DFT results

Within r2SCAN+rVV10 with HSE06 band edges, 1L-ZrSe<sub>2</sub>/1L-PtSe<sub>2</sub> is found to have an electron barrier from the lower sheet into the upper of -0.755 eV.